Calculated properties

Calculations on AlMe3 adsorbed on fluorinated rutile SnO2(110), with 4.7 terminal F and 4.7 bridging F per nm² (coverage 0.78 per nm², reacted: its Al on 2 F, rearranged, and in the adsorbate 1 Al-C bond opened and 1 C-C bond formed) with r2SCAN+rVV10 (remark: not checked against measurements; electrons probably enter the slab's conduction band, so it's sensitive to the cell and method; depends on the slab's thickness) yield a reactive adsorption energy (against half a free Al2Me6 molecule) of -3.08 eV.

Calculations on AlMe3 adsorbed on bare Si(100), with buckled dimers (p(2×2)) (coverage 0.85 per nm², reacted: split into AlC2H6 (on Si) and CH3 (on Si), 1 Al-C bond opened) with ωB97M-V//r2SCAN+rVV10 (remark: the same calculation in r2SCAN+rVV10 missed its lab check) yield a reactive adsorption energy (against half a free Al2Me6 molecule) of -2.30 eV.